Computed values

Formula & System & Theory & Remark & Intensity-weighted ⟨ν̃_harm⟩ [1/cm] \\
\hline
(101) surface of α-cristobalite SiO$_{2}$ with 4.9 Q³ silanols/nm² & band of the umbrella of CH3 bonded to Si (3 modes per cell) at the reacting site before the step O-SiMe3* + ZnEt2 → O-ZnEt* + SiMe3Et (earlier: SiMe3(NMe2) binds at O-H and loses NMe2 as HNMe2), cell area 1.6 nm² & rev-vdW-DF2 & such values missed their lab check in r2SCAN+rVV10 & 1243 \\